{"compound": "α-AlF3(01-12) at its sixfold site", "system": "reaction Al* + 3 F* + 2 Hhfac(g) → Al vacancy + AlF(hfac)2(g) + 2 HF(g) at a top Al atom (originally bonded to 6 F), 1.92 nm² cell", "method": "r2SCAN+rVV10", "remark": "this method missed its lab check on which materials etch", "overall reaction energy per removed atom [eV]": 4.69}
{"compound": "CuCl bulk", "space_group": "F-43m", "system": "etch reaction CuCl(s) + H(Me2amd)(g) → Cu(Me2amd)(g) + HCl(g) (Me2amd = N,N'-dimethylacetamidinate)", "method": "r2SCAN+rVV10", "overall reaction energy per removed atom [eV]": 3.57}
{"compound": "fluorinated (111) surface of cubic bixbyite Y2O3, 3.1 F atoms/nm²", "system": "reaction Y* + 3 F* + Ga(NMe2)3(g) → Y vacancy + YF2(NMe2)(g) + GaF(NMe2)2(g) at a top Y atom (originally bonded to 3 O and 3 F), 1.94 nm² cell", "method": "rev-vdW-DF2//r2SCAN+rVV10", "remark": "r2SCAN+rVV10 missed its lab check on which materials etch", "overall reaction energy per removed atom [eV]": 8.51}
{"compound": "SnF4 bulk", "space_group": "I4/mmm", "system": "etch reaction SnF4(s) + Htfac(g) → SnF3(tfac)(g) + HF(g) (tfac = trifluoroacetylacetonate)", "method": "ωB97M-V//r2SCAN+rVV10", "remark": "only r2SCAN+rVV10 has a lab check's verdict", "overall reaction energy per removed atom [eV]": 1.62}
{"compound": "chlorinated monoclinic HfO2(-111), with 9.2 Cl per nm²", "system": "reaction Hf* + 4 Cl* + 3 H2O(g) → Hf vacancy + HfCl(OH)3(g) + 3 HCl(g) at a top Hf atom (originally bonded to 4 O and 3 Cl), 1.31 nm² cell", "method": "RPBE//r2SCAN+rVV10", "remark": "r2SCAN+rVV10 missed its lab check on which materials etch; includes the strain of a crowded layer; may include a rearrangement of the surface", "overall reaction energy per removed atom [eV]": -1.48}
{"compound": "(01-12) surface of InF3", "system": "reaction In* + 3 F* + DME(g) → In vacancy + InF3(DME)(g) (DME = 1,2-dimethoxyethane) at a top In atom (originally bonded to 6 F), 1.17 nm² cell", "method": "HSE06-D3(BJ)//r2SCAN+rVV10", "remark": "not checked against measurements", "overall reaction energy per removed atom [eV]": 3.31}
{"compound": "GaF3(01-12) surface with one added formula unit of GaF3", "system": "reaction Ga* + 3 F* + 2 PMe3(g) → GaF3(PMe3)2(g) at the added Ga atom (originally bonded to 6 F), 2.01 nm² cell", "method": "rev-vdW-DF2//r2SCAN+rVV10", "remark": "not checked against measurements", "overall reaction energy per removed atom [eV]": -0.17}
{"compound": "clean m-ZrO2(-111)", "system": "reaction Zr* + 4 Htfac(g) → Zr vacancy holding 4 H + Zr(tfac)4(g) (tfac = trifluoroacetylacetonate) at a top Zr atom (originally bonded to 6 O), 1.33 nm² cell", "method": "HSE06-D3(BJ)//r2SCAN+rVV10", "remark": "r2SCAN+rVV10 missed its lab check on which materials etch", "overall reaction energy per removed atom [eV]": -2.18}